First-principles data

Compound; Space group; Theory; Result
hexagonal Rh6LaGe3Si; P-6m2; r²SCAN; "electrons per atom (filled shells, La 5d) 2.2; band centre from the Fermi level (filled shells, La 5d) -3.05 eV; electrons per atom (filled shells, La 4f) 0.2; band centre from the Fermi level (filled shells, La 4f) -1.95 eV; electrons per atom (filled shells, Rh 4d) 8.4; band centre from the Fermi level (filled shells, Rh 4d) -2.74 eV"
tetragonal In4AuPd5; P4/mmm; r²SCAN; "electrons per atom (filled shells, In 5p) 2.1; band centre from the Fermi level (filled shells, In 5p) -3.93 eV"
Sc3MgN; C2/m; r²SCAN; "electrons per atom (filled shells, Sc 3d) 1.8; band centre from the Fermi level (filled shells, Sc 3d) -1.55 eV; electrons per atom (filled shells, N 2p) 4.2; band centre from the Fermi level (filled shells, N 2p) -4.27 eV"
cubic InAuLaCa; F-43m; r²SCAN; "electrons per atom (filled shells, La 5d) 2.4; band centre from the Fermi level (filled shells, La 5d) -2.05 eV; electrons per atom (filled shells, La 4f) 0.1; band centre from the Fermi level (filled shells, La 4f) -1.47 eV; electrons per atom (filled shells, Au 5d) 9.7; band centre from the Fermi level (filled shells, Au 5d) -4.34 eV"
cubic TlPd3H; Pm-3m; r²SCAN; "electrons per atom (filled shells, Pd 4d) 9.4; band centre from the Fermi level (filled shells, Pd 4d) -2.70 eV; electrons per atom (filled shells, Tl 6s) 1.4; band centre from the Fermi level (filled shells, Tl 6s) -6.77 eV; electrons per atom (filled shells, Tl 6p) 1.8; band centre from the Fermi level (filled shells, Tl 6p) -3.68 eV"
orthorhombic WTmC2; Pnma; r²SCAN; "electrons per atom (filled shells, Tm 5d) 2.1; electrons per atom (filled shells, W 5d) 4.6; electrons per atom (filled shells, C 2p) 3.2; band centre from the Fermi level (filled shells, C 2p) -3.74 eV"
Rh4Pd5Ge4; I4/m; r²SCAN; "electrons per atom (filled shells, Ge 4p) 2.6; band centre from the Fermi level (filled shells, Ge 4p) -4.40 eV"
Th2PuP3; Immm; r²SCAN; "electrons per atom (filled shells, Th 6d) 2.6; electrons per atom (filled shells, Th 5f) 0.5; band centre from the Fermi level (filled shells, Th 5f) -2.16 eV; electrons per atom (filled shells, Pu 6d) 2.3; electrons per atom (filled shells, Pu 5f) 5.4; band centre from the Fermi level (filled shells, Pu 5f) -1.03 eV"